Compound & Symmetry & System & Functional & Result \\
\hline
LaPt2ZnSi & P4/nmm & Al substituting for Zn, 12.5% Al & vdW-DF-cx & N(E) within ~0.4 eV of E$_{F}$ 0.690 states/eV per atom \\
Cu2GeS3 & Imm2 & Sb substituting for S (next to 3 Cu and 1 Ge), 1 in 15 & r2SCAN+SOC & N(E) within ~0.4 eV of E$_{F}$ 0.202 states/eV per atom \\
intermetallic Rh$_{2}$Cu$_{5}$ & #2 & neutral H interstitial ($\mathrm{H_{i}}$), 28-atom simulation cell & PBEsol & N(E) within ~0.4 eV of E$_{F}$ 0.906 states/eV per atom \\
BaPd2InAl & Cmme & La substituting for Ba, 1 in 6 & N12 & N(E) within ~0.4 eV of E$_{F}$ 0.566 states/eV per atom \\
ZrTi$_{5}$C$_{6}$ (zirconium titanium carbide) & #164 & substitutional B impurity at the C site (BC) (site 1 of 3), 1/24 substitution & HSEsol & N(E) within ~0.4 eV of E$_{F}$ 0.115 states/eV per atom \\
intermetallic Sr$_{2}$IrAuIn$_{4}$ & #38 & neutral antisite In on the Au sublattice (InAu), 32-atom simulation cell & r2SCAN & N(E) within ~0.4 eV of E$_{F}$ 0.432 states/eV per atom \\
La$_{2}$AgF$_{8}$ (lanthanum silver fluoride) & #12 & substitutional Ba impurity at the La site (BaLa), 1/6 substitution & HSE06 & N(E) within ~0.4 eV of E$_{F}$ 0.161 states/eV per atom \\
intermetallic Ta$_{3}$V$_{3}$Rh$_{2}$ & #155 & neutral antisite Ta on the Rh sublattice ($\mathrm{Ta_{Rh}}$), 32-atom simulation cell & rev-vdW-DF2 & N(E) within ~0.4 eV of E$_{F}$ 0.900 states/eV per atom \\
Sc3O & P63/mcm & neutral C interstitial, 24-atom cell & SCAN & N(E) within ~0.4 eV of E$_{F}$ 0.971 states/eV per atom \\
Ta$_{4}$Ti$_{3}$C$_{7}$ (tantalum titanium carbide) & #160 & substitutional Hf impurity at the Ti site (HfTi) (site 2 of 3), Hf doping level: 11.1% & r2SCAN+SOC & N(E) within ~0.4 eV of E$_{F}$ 0.271 states/eV per atom \\
TaW$_{3}$Se$_{6}$Te$_{2}$ & #156 & substitutional Sb impurity at the Te site (SbTe) (next to 3 Ta), 1/6 substitution & LDA & N(E) within ~0.4 eV of E$_{F}$ 0.241 states/eV per atom \\
Ti2MnPd9 & P4/mmm & Re substituting for Mn, 1 in 4 & PBEsol & N(E) within ~0.4 eV of E$_{F}$ 0.448 states/eV per atom; spin polarization near E$_{F}$ 11.92 %; cell spin magnetic moment 13.98 μ_B; maximum atom-resolved spin moment 4.118 μ_B \\